Simulation summary

LAK with a full core hole on r2SCAN geometries predicts that an O atom (neighbours Ga at 1.91 Å (which has 5 O), In at 2.13 Å (5 O), In at 2.16 Å (6 O)) in amorphous multicomponent oxide with In, Ga and Zn cations in a mole ratio of 1:4:1 (defect-free, quenched sample 4, 1 eV broadening, energy scale calibrated to ZnO's measured peak) (remark: not checked against measurements; a learned potential made the glass) has a σ_peak (O K-edge absorption, 1st of 3 peaks) of 0.94 Mb, an O K-edge absorption cross section at the 2nd of 3 peaks of 0.54 Mb and an O K-edge XANES peak cross-section (peak 3 of 3) of 0.67 Mb.
r2SCAN on HSE06 geometries gives the Ca_Al–Ge_Al center in 2H-AlN (charge -1, spin 1/2, about C1 symmetry, nucleus: Al with 4 N at 1.83 to 1.90 Å, 3.27 Å from the atom with the most spin) (remark: this charge is never the stable one) a ²⁷Al CQ of -4.07 MHz and a ∫(ρ↑ − ρ↓) dV over the atom's Voronoi cell of 0.016 electrons.
RPBE on r2SCAN+rVV10 geometries gives single Ti atom on free-standing monolayer 1H-MoTe₂ with one Te of the top layer substituted by O (remark: the same calculation in r2SCAN+rVV10 missed its lab check; at its deepest site the atom has taken the place of one Mo, which it pushed off) an adsorption energy at the most stable site, relative to the isolated atom (positive = bound) of 4.71 eV and an energy relative to an adatom on the pristine sheet at its deepest site of -3.27 eV.
r2SCAN on HSE06 geometries gives the La_Hf–S_O center in baddeleyite-type HfO₂ (charge 0, spin 1/2, on the O site with 3 Hf at a mean 2.08 Å, about C1 symmetry, nucleus: O with 3 Hf at 2.10 to 2.15 Å, 2.55 Å from the atom with the most spin) (remark: this charge is never the stable one; in a test radical the isotropic part was over 25% off the all-electron value) an isotropic ¹⁷O HFCC of -12.5 MHz and an A_dip(¹⁷O) (A∥ = A_iso + 2A_dip) of -7.64 MHz.
TASK on r2SCAN geometries gives Te-substituted GaAlAs₂ (P-4m2, 3.12% of As atoms replaced, dopant density 6.8×10²⁰ cm⁻³) (ordered alloy, periodic array of neutral dopants, at the undoped r2SCAN lattice, no spin-orbit coupling) (remark: not checked against measurements) a doping-induced valence band edge shift (aligned at the host cores) of -0.056 eV, a spectral weight retained by the valence band edge of 99 %, an atom-projected weight of Te at the valence band edge EV of 2.6 %, a doping-induced conduction band edge shift (aligned at the host cores) of -0.062 eV, a conduction-band-edge spectral weight after doping of 99 % and a Te character at the bottom of the conduction band of 1.7 %.
r2SCAN+rVV10 on r2SCAN geometries predicts that hafnium interstitial in amorphous Si₃N₄ (charge +4, Fermi level at mid-gap, mean over cells' lowest sites) (remark: not checked against measurements; a learned potential made the glass; the guest binds to a flaw of the glass in some cells) has an insertion energy relative to bulk Hf of 2.33 eV and an E_sol (ref. free Hf atom) of -4.35 eV.
HSE06 on r2SCAN geometries predicts that an O atom (bonded to 4 In; 2.99 Å from the defect) at an O vacancy holding one H (charge -1; as H on metal; the missing O was bonded to 4 In; nearest metals In at 1.9 Å, In at 2.0 Å, In at 2.3 Å, In at 2.9 Å and Zn at 3.7 Å) in In-Zn-O in the amorphous phase (In:Zn at. ratio 5:1) (remark: such values missed their lab check; a learned potential made the glass; it may ionize in a larger cell; metals trap two of the electrons, and in HSE06 such forms are almost never as stable as charge +1) has a ¹⁷O quadrupole coupling constant (C_Q) of -2.25 MHz.
harmonic transition-state theory on optB88-vdW//rev-vdW-DF2 gives the reaction Cu(hfac)(vtms)* → Cu(CF3C(O)CC(CF3)O)(vtms)* + H* on Al-terminated θ-CuAl2(001) precovered with 1.6 hfac per nm² (1.83 nm² cell, hfac: hexafluoroacetylacetonate, vtms: vinyltrimethylsilane, SiC5H12) (remark: the same calculation in rev-vdW-DF2 missed its lab check on clean surfaces' barriers; the surface itself rearranges; the layer rearranges into a higher form than its reference, and a lower one may exist; may be too fast, as any rise to the separated fragments isn't counted) a log10 k_fwd (s⁻¹) at 200 °C of -10.4, a log10 k_fwd (s⁻¹) at 300 °C of -6.4, a log10 k_fwd (s⁻¹) at 400 °C of -3.5 and a decadic logarithm of the reactive sticking coefficient at 300 °C in the absence of blocking by the layer of -0.8.
ωB97X-D3(BJ) gives gaseous WCl5(OtBu)⁻ (doublet, anion of: (tert-butoxo)pentachlorotungsten) a smallest tungsten–chlorine internuclear separation (central atom to ligand) of 2.330 Å, a center-to-ligand d_max(W–Cl) of 2.395 Å, a W–O distance of 1.799 Å, a smallest angle subtended at tungsten by two bonded chlorine atoms of 87 degrees, a maximum Cl–W–Cl valence angle of 178 degrees and a min ∠Cl-W-O of 88 degrees.
r2SCAN meta-GGA gives interstitial O near the interface of amorphous Al2O3 on amorphous In3GaZn2O8 (1.5 Å into the amorphous Al2O3 from interface 2, bonded to 2 O at charge +2, bonded to 2 Al + 1 Ga at charge -2, Fermi level at the VBM of amorphous In3GaZn2O8, against O2 molecules) (remark: one site in one model; not checked against measurements) a formation energy (q = 0) of 0.89 eV.
r2SCAN meta-GGA predicts that B diffusing interstitially in V₂N [#162] (at the highest saddle for diffusion in three dimensions, B next to 6 V, host N displaced off the lattice sites) (remark: rough, from a coarse k-mesh) has a trace of the relaxation volume tensor of 8.7 Å³.
RPBE on r2SCAN geometries gives K migration by the vacancy mechanism in V2AlC [P63/mmc] (on Al's site, paired with a vacancy of Al) (remark: not checked against measurements; activation energies built on it missed their lab check) an activation energy for migration within the (001) plane of 1.09 eV and an E_saddle,max (solute hops) − E_min (solute–vacancy pair) of 1.09 eV.
optB88-vdW//rev-vdW-DF2 gives the reaction RhO(MeCp)* → RhO* + (MeCp)* on Rh(100) (remark: the same calculation in rev-vdW-DF2 missed its lab check; a bond is so stretched that an adsorbate may be little more than its pieces) a forward barrier Ea,fwd, referenced to the adsorbed reactant of 0.59 eV.
LAK on r2SCAN geometries predicts that a Ga atom (neighbours O at 1.84, 1.86 and 1.96 Å; nearest metal Zn at 2.74 Å; 1.85 Å from the defect) with the most spin in its sphere at an O vacancy holding one H (charge 0; as H on metal; the missing O was bonded to 2 Ga and 1 Zn; nearest metals Zn at 1.6 Å, Ga at 1.9 Å, Ga at 2.7 Å, Zn at 2.8 Å and Zn at 3.6 Å) in low-density a-InGaZnO₄ (ρ = 5.24 g/cm³) (remark: not checked against measurements; a learned potential made the glass; the isotropic part lacks core polarization; this form is never the stable one in HSE06) has an a_iso for ⁶⁹Ga of 2699 MHz, a ⁶⁹Ga principal HFCC (smallest in magnitude) of 2614 MHz, a gallium-69 principal hyperfine parameter A of intermediate magnitude of 2616 MHz and a largest-magnitude ⁶⁹Ga A-tensor principal component of 2866 MHz.
DFT (PBEsol) gives random substitution of aluminum by rhenium in AlRu [#221] (2.8 per 100 lattice sites, or 6% of the Al sites) a typical nearest-neighbor distance d(Re–Re) of 4.75 Å, a typical interatomic distance from rhenium to the closest aluminum atom of 2.96 Å, a typical interatomic distance from rhenium to the closest ruthenium atom of 2.53 Å, a typical nearest-neighbor distance d(Al–Al) of 2.95 Å, a typical interatomic distance from aluminum to the closest ruthenium atom of 2.57 Å and a typical nearest-neighbor distance d(Ru–Ru) of 2.97 Å.
r2SCAN with a full core hole gives an O atom (neighbours Ga at 1.83 Å (which has 4 O), Zn at 1.89 Å (4 O), In at 2.08 Å (5 O)) in amorphous multicomponent oxide with In, Ga and Zn cations in a mole ratio of 1:2:1 (defect-free, quenched sample 6, 1 eV broadening, energy scale calibrated to ZnO's measured peak) (remark: not checked against measurements; a learned potential made the glass) a σ_peak (O K-edge absorption, 1st of 2 peaks) of 0.80 Mb and an O K-edge absorption cross section at the 2nd of 2 peaks of 1.03 Mb.